Crystal  Symmetry  System  Theory  Remark  Energy relative to the P63mc (form 1) structure [meV/atom]
6H-ZnS  P63mc  started as P63mc (form 2)  RPBE  doubtful: it includes the strain energy of another functional's geometry  0.55